First-principles data

According to r2SCAN+SOC, MgLu2Ge2 in P4/mbm, no. 127 (structure optimized with r2SCAN) has a ⟨vF⟩ of 5.60 ×10⁵ m/s.
According to rev-vdW-DF2 on r2SCAN+rVV10 geometries, Na adatom on free-standing graphene with a 21.8° tilt grain boundary of pentagon-heptagon pairs (remark: not checked against measurements) has a permeation barrier across the sheet, referenced to the landing site of 9.64 eV.